tetragonal CdNaSb (P4/nmm), Al-on-Cd substitution (AlCd), 1 of 8 replaced by GGA-PBEsol (remark: doubtful) => substitution energy 0.3 eV
monoclinic Zn₃BeSeTe₃ (Cm) by SG4 => reciprocal of the direction-averaged inverse hole effective mass 0.294 m_0
(112̄0)-oriented trigonal ScY₃C₂Se₂ surface (P3m1), thickness t = 7.3 Å by r²SCAN => calculated VBM–CBM gap 1.2 eV
orthorhombic AlFeMgO₄ (Imma), N-on-O substitution (NO) (next to 2 Al, 1 Fe and 1 Mg), 1 of 16 replaced by GGA-PBEsol => total magnetization of the cell 1.001 Bohr magnetons, maximum atom-resolved spin moment 3.918 Bohr magnetons
(110)-oriented cubic MoNb surface (Pm3̄m), thickness t = 6.8 Å by DFT-LDA => calculated VBM–CBM gap 0.0 eV
FrKCl2 (R-3m) by HLE16 => calculated direct gap Eg,dir 6.665 eV
tetragonal PtVNb₆ (I4/mmm) by GGA-PBEsol => calculated VBM–CBM gap 0.0 eV
(101̄0)-oriented hexagonal CrZrGe surface (P6̄2m), thickness t = 11.7 Å by HSE => net magnetic moment μ 0.9 μ_B/atom
triclinic PtTeSe₃S (P1) by r²SCAN => calculated VBM–CBM gap 0.2 eV
Cs3K2LiBi2 (R-3m) by mBEEF => average volume per atom 45 A^3/atom
tetragonal Ag₆SiSO₈ (I4₁/amd) by M06-SX => calculated HOMO-LUMO gap 1.257 eV
TaTi4C5 (I4/m), neutral C vacancy (next to 2 Ta and 4 Ti), 30-atom cell by r²SCAN => DOS within ~0.4 eV of EF 0.210 states/eV per atom